Calculated properties

Compound & Space group & Theory & V/N [Å³ per atom] \\
\hline
W3TaS7Te & P3m1, trigonal & rev-vdW-DF2 & 19.1 \\
AlY3Mg2 & P-3m1, trigonal & WC & 25.1 \\
Fe6CoPtNi4 & Amm2 & r²SCAN & 11.8 \\
Hf3Zr3PtNi & R3 & GGA-PBEsol & 18.9 \\